1. SrMgH4 (Cmc2_1): HSE06 hybrid DFT computed lowest direct bandgap 4.25 eV
2. Ca2(O2)F2 (C2/m): HSE06 hybrid DFT computed lowest direct bandgap 6.29 eV